Calculated properties

Crystal  Symmetry  experimental value  Theory  Result
CsAuO2  Cmcm  -  HSE06 hybrid DFT  theoretical band gap Eg 3.39 eV
As4O4Cl4  I-4, #82  -  r2SCAN+rVV10  ρ 2.93 g cm⁻³; ΔE vs. competing phases 49 meV atom⁻¹; cohesive energy (E_coh) 3.49 eV atom⁻¹
perovskite sodium uranate(V)  -  formation enthalpy = -360 kcal/mol (298 K)  r2SCAN meta-GGA  heat of formation -3.14 eV atom⁻¹
Er5Ga3  P6_3/mcm, #193  -  r2SCAN meta-GGA  lowest optical phonon frequency at Γ -38 cm⁻¹; highest Γ-point phonon frequency without LO–TO splitting 172 cm⁻¹
orthorhombic lithium magnesium nitride  -  LiMgN (antifluorite type): density = 2.41 g/cm³  r2SCAN meta-GGA  ρ 2.43 g cm⁻³; ΔE vs. competing phases -63 meV atom⁻¹; cohesive energy (E_coh) 3.47 eV atom⁻¹
Y3TiBi5  P6_3/mcm, #193  -  r2SCAN+rVV10  heat of formation -0.76 eV atom⁻¹
TiNi2Si2  I4/mmm  -  r2SCAN meta-GGA  atomic volume 12.7 Å³/atom
Ga3Si5P2  Pmma, #51  -  PBEsol, at 300 K with vibrations  vibrationally corrected PBEsol equilibrium volume at 300 K 20.52 Å³/atom